Simulation summary

According to HSE12s, a nanosheet of LiO₂Cl [P4₂/ncm] (1L nanosheet) has an ionization potential of 6.4 eV.